Calculated properties

At the DD-r2SCANH with spin-orbit coupling level, chalcopyrite CuAlS2 shows an E_g^dir − E_g (DD-r2SCANH) of 0.00 eV.